First-principles data

With r²SCAN, we obtain for an In atom (bonded to 5 O; 3.25 Å from the defect) at an O vacancy holding one H (charge -1; as H on metal; the missing O was bonded to 1 In and 2 Ga; nearest metals In at 1.7 Å, Ga at 1.9 Å, Ga at 2.4 Å, In at 3.2 Å and Ga at 3.4 Å) in amorphous ternary oxide containing indium and gallium in a mole ratio of 2 to 1 (remark: such values missed their lab check, which had only other elements; a learned potential made the glass; it may ionize in a larger cell; metals trap two of the electrons, and in HSE06 such forms are almost never as stable as charge +1) a nuclear quadrupole interaction constant C_Q(¹¹⁵In) of -175 MHz and an asymmetry parameter of the nuclear quadrupole interaction of 0.24.